Computed values

Crystal; Case; Method; Remark; Result
TiO2 anatase; (001) film clamped to the lattice of CaRuO3, space group I41/amd, the ideal anatase cell's axes a ≤ b, single domain at 0 K and fixed strain; DFT (PBEsol); the same calculation in r2SCAN+rVV10 missed its lab check; "mean static permittivity 66.7; static permittivity normal to the film 29.1; static permittivity along a 85.5; static permittivity along b 85.5; static permittivity along c 29.1"
a-InGaZnO4 obtained at a quenching rate of 270 K ps⁻¹; "O atom (bonded to 1 In, 1 Ga and 2 Zn; 3.78 Å from the defect) at an O vacancy (charge 0; the missing O was bonded to 1 In and 2 Ga; nearest metals Ga at 1.7 Å, In at 2.0 Å, Ga at 2.1 Å, Ga at 3.0 Å and Zn at 3.3 Å)"; r2SCAN meta-GGA; "such values missed their lab check; a learned potential made the glass"; "quadrupole coupling C_Q of ¹⁷O 3.14 MHz; field-gradient asymmetry η 0.85"